DFT results

Calculations on the Au3Ag2Sn3(11-20) surface (P6_3/mcm, No. 193) (thickness t = 8.2 Å) with HSE06 (remark: doubtful: the cells may differ in a second way, such as a distortion that only some of them made, so their differences needn't come from the stated change) yield an electron work function of 4.5 eV.
With BEEF-vdW, we obtain for VW8 (I4/mmm) (remark: doubtful: it includes the strain energy of another functional's geometry) a formation energy from the elements of 0.0 eV atom⁻¹.
Calculations on the (010) surface of KCNSe (P21/c) (3.7 Å film) with LDA yield an ionization energy of 5.4 eV.
With r2SCAN+D4, we obtain for substitutional Si on the B site in HZn2BO4 (P2_1, No. 4) (12.5% Si-doped) a net spin magnetisation per cell of 1 Bohr magnetons and a maximum spin magnetic moment on a single atom of 0.110 Bohr magnetons.